With r2SCAN, we obtain for Pd2Mg3Sc3 in P-62m an incompressibility of 74 GPa.
Calculations on MoZnN2 in P63mc with r2SCAN yield an incompressibility of 256 GPa.
With r²SCAN+U, we obtain for Ti8K2O17 in C2/m an incompressibility of 106 GPa.
With r2SCAN, we obtain for Pt2CoFe in P4/mmm an incompressibility of 223 GPa.